DFT results

Calculations on one N atom replacing one C atom at the (3,1)-type single Shockley SF on (0001) in SiC in P6₃mc (4H structure, stacking in Zhdanov notation toward the Si-polar face, net charge +1, ΔE = E(site) − E(bulk h site on the polar fault's lower-energy side)) with PBEsol on rescaled r²SCAN geometries (VASP) (remark: not checked against measurements; uncertain by about 0.005 eV from the potential step across the fault) yield a site energy at 0.9 Å from the fault center toward the cation face (cubic stacking) of 0.111 eV, a relative defect energy ΔE at a cubic (k) site 1.6 Å from the fault mid-plane towards the anion-polar face of 0.038 eV and a site energy E_site in hexagonal (ABA) stacking at a distance of 4.1 Å from the central plane of the fault in the anion-face direction of 0.001 eV. Calculations on Ge substituting for P at the (110) antiphase boundary in GaP in F4̄3m (slid along the fault plane from the ideal geometry, net charge -1, vs. the equivalent bulk site) with HSE06 on r²SCAN geometries (VASP) (remark: not checked against measurements; the reference site may not be converged) yield a relative energy of the site adjacent to 1 P and 3 Ga atoms at a distance of 1.0 Å from the middle of the fault of -0.410 eV and a segregation energy at a site with 4 gallium neighbours, 2.9 Å from the fault centre of 0.090 eV. With PBEsol on rescaled r²SCAN geometries (VASP), we obtain for substitutional O on the Ge site at the (111) extrinsic stacking fault in Ge in Fd3̄m (net charge 0, measured from its energy on the bulk site) (remark: not checked against measurements) a segregation energy in a cubic-stacked layer 1.2 Å from the fault centre of -0.071 eV, a segregation energy in a hexagonally stacked layer 2.0 Å from the fault centre of -0.083 eV and a segregation energy in a cubic-stacked layer 5.3 Å from the fault centre of -0.090 eV. With HSE06 on r²SCAN geometries (VASP), we obtain for Cd on Ga's site at the coherent twin boundary on (111) in GaAs in F-43m (a rotation twin, charge -1, relative to its site in the bulk on the polar fault's lower-energy side) (remark: not checked against measurements; uncertain by about 0.005 eV from the potential step across the fault) a site energy E_site in hexagonal (ABA) stacking at a distance of 1.2 Å from the central plane of the fault in the anion-face direction of -0.025 eV and a site energy at 2.0 Å from the fault center toward the cation face (cubic stacking) of -0.004 eV.